TiPdNi₂Ge₂ (space group #99) was studied in PET-OMat-S (machine-learned potential) (remark: without LO-TO splitting), where its highest zone-center phonon equals 287 cm⁻¹.

Ni₂Si₃Ge (space group #224) was studied in MACE-MPA-0 (machine-learned potential) (remark: without LO-TO splitting), where its highest zone-center phonon equals 304 cm⁻¹.

Within PET-OMat-S (machine-learned potential), Ti₂NbWC₃ (space group #8) (remark: without LO-TO splitting) is found to have a highest zone-center phonon of 697 cm⁻¹.

Within DFT (r2SCAN), Co₂CuAl (space group #123) (remark: doubtful: it relaxed to a cell whose proportions differ from the given one's by over 8%; without LO-TO splitting) is found to have a highest zone-center phonon of 338 cm⁻¹.